crystal & space group & theory & bulk elastic modulus [GPa] \\
\hline
Na26InNb7O32 & P1 & r²SCAN & 71 \\
orthorhombic La$_{10}$Cu$_{7}$O$_{22}$ & Cmmm, no. 65 & r²SCAN+U+rVV10 & 154 \\
half-Heusler MnIrSn & - & r²SCAN & 132 \\
hexagonal HfAuGa & P6$_{3}$mc, no. 186 & r²SCAN & 135 \\
orthorhombic Sc$_{3}$ZrGaSi$_{2}$Te & Cmcm, no. 63 & r²SCAN & 62 \\
trigonal V$_{4}$Pd$_{2}$C$_{3}$ & P-3m1, no. 164 & DFT-LDA & 268 \\
RbSc22C17 & P-1 & r²SCAN & 111 \\
triclinic Te$_{3}$SO$_{12}$ & P-1, no. 2 & r²SCAN & 45 \\
Zr2VMnGe2 & P-4m2 & r²SCAN & 125 \\
orthorhombic ScGaO$_{3}$ & Pna2$_{1}$, no. 33 & r²SCAN & 171 \\
ZnGeF6 & R-3 & r²SCAN+rVV10 & 45 \\
Mg7Zn2As2Te6 & P-4m2 & r²SCAN+rVV10 & 44 \\
hexagonal Ba$_{5}$Nb$_{3}$O$_{13}$ & P6$_{3}$/m, no. 176 & r²SCAN & 58 \\
monoclinic LiNi$_{16}$IrO$_{18}$ & Cm, no. 8 & r²SCAN+U & 203 \\
Cs2Sn2S3 & C2/c & r²SCAN+rVV10 & 14 \\
trigonal CaHgSn$_{2}$As$_{2}$ & P-3m1, no. 164 & r²SCAN+rVV10 & 38 \\